Computed values

We ran MACE-MPA-0 (machine-learned potential) on ZrNbGe2Si2 (space group C2) and found that its bulk elastic modulus is 163 GPa. We ran PBEsol on Pt7Ni (space group P2/m) (-1% biaxial strain in the (001) plane) and found that its a is 4.691 Å, its unit-cell parameter b is 2.717 Å, its length of lattice vector c is 9.178 Å, its volumetric mass density is 20.53 g/cc, its avg. NN distance rNN is 2.684 Å and its shortest Ni–X distance (X in the first shell) is 2.662 Å.